Computed values

crystal, space group, functional, lowest optical phonon at the zone centre (negative if imaginary) [cm⁻¹]
hexagonal LuInGa, No. 187, PET-MAD-S 1.6 (machine-learned potential), -61.23